1. gaseous Hf(SiH3)(OMe)3⁻, doublet, anion of: trimethoxo(silyl)hafnium: ωB97X-D3(BJ) (remark: the ion is at best metastable) lowest Hirshfeld spin population among the individual methoxo ligands 0.03, highest net spin population on one methoxy moiety from Hirshfeld partitioning 0.05
2. gaseous GeMe2(OMe)2⁺, doublet, cation of: dimethoxydimethylgermane: ωB97X-D3(BJ) lowest Hirshfeld spin population among the individual methoxo ligands 0.00, highest net spin population on one methoxy moiety from Hirshfeld partitioning 0.95
3. gaseous TiCp(OMe)3⁺, doublet, cation of: (cyclopentadienyl)trimethoxotitanium: ωB97X-D3(BJ) lowest Hirshfeld spin population among the individual methoxo ligands 0.00, highest net spin population on one methoxy moiety from Hirshfeld partitioning 0.07